DFT results

rev-vdW-DF2 run on Bi3SbTe6 [#160], -0.5% biaxial strain in the (0001) plane finished: energy relative to the unstrained cell = 0.393 meV/atom, mean in-plane stress, positive in tension = -0.290 GPa
SevenNet-0 (machine-learned potential) run on Zn3MgCa2O6 [#146], -1% biaxial strain in the (0001) plane finished: energy relative to the unstrained cell = 1.165 meV/atom, mean in-plane stress, positive in tension = -1.354 GPa
PET-OMAD-S (machine-learned potential) run on cubic perovskite SrNbO3 [Pm-3m], +2.4% uniaxial strain along [111], other dimensions held finished: energy relative to the unstrained cell = 5.627 meV/atom, uniaxial stress, positive in tension = 5.718 GPa
SevenNet-l3i5 (machine-learned potential) run on VMoS4, 2D form, +0.8% uniaxial strain in its plane, at right angles to a shortest lattice vector finished: energy relative to the unstrained cell = 0.507 meV/atom, uniaxial stress, positive in tension = 0.706 N/m
r2SCAN run on Ca2KRbF6 [#225], +2% uniaxial strain along [001] finished: energy relative to the unstrained cell = 2.044 meV/atom, uniaxial stress, positive in tension = 2.161 GPa
r2SCAN run on Ti2HfSr3O9 [#123], +1.6% biaxial strain in the (110) plane finished: energy relative to the unstrained cell = 6.923 meV/atom, mean in-plane stress, positive in tension = 5.601 GPa
PET-OMat-S (machine-learned potential) run on MnPd2Co2 [#160], -1.2% biaxial strain in the (0001) plane finished: energy relative to the unstrained cell = 3.528 meV/atom, mean in-plane stress, positive in tension = -3.457 GPa
MACE-MPA-0+D3(BJ) (machine-learned potential) run on GaAlAs2 [Cm], -1.6% uniaxial strain along [100] finished: energy relative to the unstrained cell = 2.157 meV/atom, uniaxial stress, positive in tension = -1.883 GPa
PET-OMat-S (machine-learned potential) run on NiCoB2 [#31], -1.5% uniaxial strain along [100] finished: energy relative to the unstrained cell = 1.524 meV/atom, uniaxial stress, positive in tension = -4.051 GPa
PBE run on zinc-blende boron phosphide, -1% uniaxial strain along [110] finished: energy relative to the unstrained cell = 1.424 meV/atom, uniaxial stress, positive in tension = -3.858 GPa
WC run on layered alpha-lithium aluminum oxide, +0.5% biaxial strain in the (0001) plane finished: energy relative to the unstrained cell = 0.611 meV/atom, mean in-plane stress, positive in tension = 2.345 GPa
PBE+D3 run on cesium dichloroiodide (CsICl2) [#166], +1.5% shear strain between [0001] and [1-100] finished: energy relative to the unstrained cell = 0.165 meV/atom, shear stress = 0.092 GPa
PBE run on Cu4ScY3 [#229], -3% biaxial strain in the (001) plane (remark: doubtful) finished: energy relative to the unstrained cell = 13.47 meV/atom
BKS (force field) run on alpha-quartz silica [#154], +1.5% uniaxial strain along [0001] finished: energy relative to the unstrained cell = 0.902 meV/atom, uniaxial stress, positive in tension = 1.500 GPa
LDA run on wurtzite InAs [P63mc], +1.2% biaxial strain in the (11-20) plane finished: energy relative to the unstrained cell = 2.522 meV/atom, mean in-plane stress, positive in tension = 1.285 GPa
optB88-vdW run on MoW2S3Se3 [#8], +1.6% biaxial strain in the (001) plane, other dimensions held finished: energy relative to the unstrained cell = 4.132 meV/atom, mean in-plane stress, positive in tension = 1.961 GPa
PBEsol run on pyrite-type CdS2 [#205], +3% uniaxial strain along [111], other dimensions held finished: energy relative to the unstrained cell = 5.249 meV/atom, uniaxial stress, positive in tension = 2.933 GPa
PET-OMAD-S (machine-learned potential) run on AgPtMo2 [#25], +2% uniaxial strain along [001] finished: energy relative to the unstrained cell = 5.426 meV/atom, uniaxial stress, positive in tension = 5.669 GPa
PBEsol run on ZnRu2Sr6O12 [#12], +2.4% biaxial strain in the (001) plane, other dimensions held finished: energy relative to the unstrained cell = 12.31 meV/atom, mean in-plane stress, positive in tension = 5.968 GPa
PBE run on CZTS (Cu2ZnSnS4) [#82], +0.5% uniaxial strain along [001] finished: energy relative to the unstrained cell = 0.079 meV/atom, uniaxial stress, positive in tension = 0.248 GPa
LDA run on SnSi2Ge3 [Imm2], -3% uniaxial strain along [010], other dimensions held finished: energy relative to the unstrained cell = 10.34 meV/atom, uniaxial stress, positive in tension = -4.823 GPa
GFN1-xTB (tight binding) run on AlGaIn2N4 [#8], +2% biaxial strain in the (001) plane, other dimensions held finished: energy relative to the unstrained cell = 6.968 meV/atom, mean in-plane stress, positive in tension = 3.613 GPa
MACE-MPA-0 (machine-learned potential) run on In2Ga2N3As [Pmm2], +1.5% biaxial strain in the (100) plane, other dimensions held finished: energy relative to the unstrained cell = 4.963 meV/atom, mean in-plane stress, positive in tension = 3.155 GPa
CHGNet 0.3.0 (machine-learned potential) run on SnSSe, 2D form, -2% biaxial strain in its plane finished: energy relative to the unstrained cell = 3.025 meV/atom, mean in-plane stress, positive in tension = -0.631 N/m
rev-vdW-DF2 run on Mo2BiTlO6 [#25], +3% biaxial strain in the (100) plane, other dimensions held (remark: doubtful) finished: energy relative to the unstrained cell = 26.66 meV/atom
PBEsol run on Sn3Si5 [#215], +2.4% uniaxial strain along [111], other dimensions held finished: energy relative to the unstrained cell = 6.041 meV/atom, uniaxial stress, positive in tension = 3.151 GPa
PET-MAD-S 1.6 (machine-learned potential) run on GaTa2C MAX phase, +1% uniaxial strain along [0001] finished: energy relative to the unstrained cell = 0.962 meV/atom, uniaxial stress, positive in tension = 2.171 GPa
vdW-DF-cx run on nickel digermanide (NiGe2) [#64], -2% biaxial strain in the (001) plane (remark: doubtful) finished: energy relative to the unstrained cell = 9.793 meV/atom
PBE run on PtIn6Ge2O9 [#225], +1% biaxial strain in the (001) plane finished: energy relative to the unstrained cell = 1.108 meV/atom, mean in-plane stress, positive in tension = 1.442 GPa
PET-OMAD-S (machine-learned potential) run on Zn5CdO6 [#8], +2% uniaxial strain along [100], other dimensions held finished: energy relative to the unstrained cell = 2.782 meV/atom, uniaxial stress, positive in tension = 3.598 GPa
PBE run on AlGaIn2O4 [#162], -0.5% biaxial strain in the (0001) plane finished: energy relative to the unstrained cell = 0.813 meV/atom, mean in-plane stress, positive in tension = -1.717 GPa
MACE-MPA-0 (machine-learned potential) run on Sn3Si7 [#160], -0.75% biaxial strain in the (0001) plane finished: energy relative to the unstrained cell = 1.189 meV/atom, mean in-plane stress, positive in tension = -1.037 GPa